First-principles data

Ge5Si3 (R3m) by hybrid DFT (HSE06) -> mean atomic volume 22 Å³ per atom
Sr₃PbSe₄ (strontium lead selenide) (P4/mmm, No. 123), biaxially strained by -1% in the (001) plane by DFT (PBEsol) (remark: doubtful) -> εs 30
MnGaP2O8 (C2) by hybrid DFT (HSE06) -> average Mn-site bond length (4 nearest neighbors) 1.859 Å
MgHg₂S₃ (magnesium mercury sulfide) (Immm, No. 71) by PET-OMAD-S (machine-learned potential) -> formation energy per atom -0.5 eV/atom